Simulation summary

compound & system & functional & remark & common logarithm of the rate in s⁻¹ per empty site for crossing the barrier from the gas at 1 Torr and 25 °C & common logarithm of the rate in s⁻¹ per empty site for crossing the barrier from the gas at 1 Torr and 250 °C & common logarithm of the rate in s⁻¹ per empty site for crossing the barrier from the gas at 1 Torr and 600 °C & log₁₀ k at 25 °C (barrier crossing from the start of the path, k in s⁻¹) & log₁₀ k at 250 °C (barrier crossing from the start of the path, k in s⁻¹) & log₁₀ k at 600 °C (barrier crossing from the start of the path, k in s⁻¹) \\
\hline
OH-passivated Si(111) with one OH per outermost Si atom & etch step (*Si)3Si(OH) + HBr(g) → (*Si)3SiBr + H2O(g) (HBr replacing OH), supercell cross-section 1.15 nm² & transition-state theory on rev-vdW-DF2//r²SCAN+rVV10 & r2SCAN+rVV10 missed its lab check on barriers; a higher saddle may lie on the way; the saddle covers only a later part of the step & 1.9 & 1.7 & 1.5 & 3.3 & 7.2 & 9.3 \\